Crystal; Space group; Method; Bulk modulus [GPa]
BaMoSe3; Pm-3m; r2SCAN meta-GGA; 77
PdRu8; I4/mmm; HSE06 hybrid DFT; 323
HfPtAu7; Imm2; DFT (PBEsol); 176
SrCaLa2Ag2Se6; Pm; MACE-MPA-0 (machine-learned potential); 44
Ba6O8Sn; Fm-3m; r2SCAN meta-GGA; 79
Ca3Al3Si2NbO14; P321; MACE-MPA-0 (machine-learned potential); 101
SrCa3Mg4; P4/mmm; vdW-DF-cx; 24
GeHgLi2S2Se2; Fmm2; PET-MAD-S 1.6 (machine-learned potential); 39
TaVO4; Pmc21; MACE-MPA-0 (machine-learned potential); 98
CdCe2Cu2; Immm; PET-OMat-S (machine-learned potential); 60
Al2S4Sr; I422; DFT-LDA; 47
Sc4ZrLi5; P4/mmm; DFT (PBEsol); 41